At the DFT-r2SCAN level, an ordered substitutional alloy with Pb occupying 1/16 of the Si sites in Si [Fd-3m, No. 227] (neutral Si15Pb cell of symmetry F-43m, in shear on (111) along [11-2], other stresses relaxed) shows a normal strain ε<sub>n</sub> across the shear plane at γ = 1.4% of 0.0 %, a normal strain ε<sub>n</sub> across the shear plane at γ = 3.5% of 0.0 %, a normal strain ε<sub>n</sub> across the shear plane at γ = 7% of 0.1 %, a normal strain ε<sub>n</sub> across the shear plane at γ = 10.5% of 0.1 %, a normal strain ε<sub>n</sub> across the shear plane at γ = 14% of 0.1 % and a normal strain ε<sub>n</sub> across the shear plane at γ = 17.5% of 0.1 %. At the DFT-r2SCAN level, Mo [Im-3m, No. 229] (under a constant hydrostatic pressure of 4 GPa, in shear on (112) along [-1-11], other stresses relaxed, stress and strain counted from the hydrostatic state) shows a normal strain ε<sub>n</sub> across the shear plane at γ = 19.2% of 0.7 % and a normal strain ε<sub>n</sub> across the shear plane at γ = 21% of 0.9 %. According to DFT-r2SCAN, an ordered substitutional alloy with Sn occupying 1/2 of the Ge sites in Ge [Fd-3m, No. 227] (neutral GeSn cell of symmetry F-43m, in shear on (111) along [11-2], other stresses relaxed) has a normal strain ε<sub>n</sub> across the shear plane at γ = 21% of 0.2 %, a normal strain ε<sub>n</sub> across the shear plane at γ = 24.5% of 0.1 %, a normal strain ε<sub>n</sub> across the shear plane at γ = 28% of -0.1 % and a normal strain ε<sub>n</sub> across the shear plane at γ = 31.5% of -0.1 %. At the DFT-r2SCAN level, InP [F-43m, No. 216] (in shear on (111) along [1-10], other stresses relaxed) shows a normal strain ε<sub>n</sub> across the shear plane at γ = 21% of -0.2 %, a normal strain ε<sub>n</sub> across the shear plane at γ = 24.5% of -0.4 %, a normal strain ε<sub>n</sub> across the shear plane at γ = 28% of -0.7 %, a normal strain ε<sub>n</sub> across the shear plane at γ = 31.5% of -1.0 %, a normal strain ε<sub>n</sub> across the shear plane at γ = 35% of -1.4 % and a normal strain ε<sub>n</sub> across the shear plane at γ = 38.5% of -1.9 %.